Simulation summary

- amorphous InGaZnO4 of low density (4.75 g/cm³), O atom (bonded to 1 In, 1 Ga and 1 Zn; 2.49 Å from the defect) at an O vacancy holding one H (charge +1; as H on metal; the missing O was bonded to 2 In, 1 Ga and 1 Zn; nearest metals Zn at 2.1 Å, Ga at 2.2 Å, In at 2.6 Å, In at 2.7 Å and Ga at 3.3 Å): DFT (r2SCAN) (remark: such values missed their lab check; a learned potential made the glass; the sign means little, as η is near 1) quadrupole coupling C_Q of ¹⁷O 4.66 MHz, field-gradient asymmetry η 0.98